First-principles data

| formula | symmetry | functional | result |
|---|---|---|---|
| tetragonal Al1 Pt4 Si3 Y2 | P$\bar{4}$m2 | DFT-r2SCAN | volume-normalised absorption cross-section of a small spherical particle in water over 400–700 nm 23 μm²/μm³; volume-normalised absorption cross-section of a small spherical particle in water over 700–1350 nm 7.1 μm²/μm³ |
| Rb2TlNpF8 | I-4m2 | r²SCAN+U | E_above_hull 61 meV/atom; mass density 5.55 g/cm3 |